Na2Si4O9 (P2_1/c), element: Si
functional: r2SCAN-L
average ²⁹Si isotropic magnetic shielding: 409 ppm
intersite ²⁹Si chemical shielding spread: 7 ppm